DFT-r2SCAN gives CoGaZn (space group Pmmm) a nearest neighbours (Co–Ga) of 2.39 Å and a nearest neighbours (Co–Zn) of 2.48 Å.

DFT-r2SCAN gives LaAuGe3 (space group Cmcm) a nearest neighbours (Au–Ge) of 2.51 Å, a nearest neighbours (Ge–Ge) of 2.62 Å and a nearest neighbours (La–Ge) of 3.36 Å.

DFT-r2SCAN gives BaFHSe (space group Amm2) a nearest neighbours (H–Se) of 1.47 Å and a nearest neighbours (Ba–F) of 2.52 Å.

DFT-r2SCAN gives Mg₂Pt₃Y (space group P4/mmm) a nearest neighbours (Mg–Pt) of 2.78 Å and a nearest neighbours (Y–Pt) of 2.94 Å.

DFT-r2SCAN gives CuF₄Fr (space group P4/mbm) a nearest neighbours (Cu–F) of 1.76 Å and a nearest neighbours (Fr–F) of 3.20 Å.

DFT-r2SCAN predicts that Ca₂Zn(PO₄)₂·2H₂O (space group P1̄) has a nearest neighbours (H–O) of 1.00 Å, a nearest neighbours (P–O) of 1.52 Å, a nearest neighbours (Zn–O) of 1.99 Å and a nearest neighbours (Ca–O) of 2.37 Å.

DFT-r2SCAN gives Y2Ir4CuGe3 (space group P-4m2) a nearest neighbours (Ir–Ge) of 2.40 Å, a nearest neighbours (Ir–Cu) of 2.48 Å and a nearest neighbours (Y–Ir) of 3.14 Å.

DFT-r2SCAN gives Ag₉Ca₂Zn₃ (space group C222) a nearest neighbours (Ag–Zn) of 2.65 Å, a nearest neighbours (Zn–Zn) of 2.65 Å, a nearest neighbours (Ag–Ag) of 2.76 Å and a nearest neighbours (Ca–Ag) of 3.00 Å.

DFT-r2SCAN gives As₄Cu₃MgSr₂ (space group P4̄m2) a nearest neighbours (Cu–As) of 2.48 Å, a nearest neighbours (Mg–As) of 2.64 Å and a nearest neighbours (Sr–As) of 3.28 Å.

DFT-r2SCAN predicts that FeNi₃P₄Y₂ (space group P4̄m2) has a nearest neighbours (Ni–P) of 2.25 Å, a nearest neighbours (Fe–P) of 2.32 Å and a nearest neighbours (Y–P) of 2.97 Å.

r2SCAN+U predicts that F₆GeK₂V (space group P1̄) has a nearest neighbours (V–F) of 2.08 Å, a nearest neighbours (Ge–F) of 2.21 Å and a nearest neighbours (K–F) of 2.70 Å.

DFT-r2SCAN predicts that KInGe2O6 (space group C2/c) has a nearest neighbours (Ge–O) of 1.72 Å, a nearest neighbours (In–O) of 2.12 Å and a nearest neighbours (K–O) of 2.70 Å.

r2SCAN+rVV10 gives Ge₂SnTe₃ (space group Immm) a nearest neighbours (Ge–Te) of 2.96 Å and a nearest neighbours (Sn–Te) of 3.04 Å.

DFT-r2SCAN gives AlBaLiP₂ (space group C2/m) a nearest neighbours (Al–P) of 2.36 Å, a nearest neighbours (Li–P) of 2.43 Å and a nearest neighbours (Ba–P) of 3.17 Å.

DFT-r2SCAN predicts that AsCaFO₄Zn (space group C2/c) has a nearest neighbours (As–O) of 1.70 Å, a nearest neighbours (Zn–F) of 1.96 Å and a nearest neighbours (Ca–F) of 2.23 Å.

r2SCAN+rVV10 predicts that Cs₃Te₆TmY₂ (space group C2/m) has a nearest neighbours (Tm–Te) of 3.07 Å, a nearest neighbours (Y–Te) of 3.10 Å and a nearest neighbours (Cs–Te) of 3.76 Å.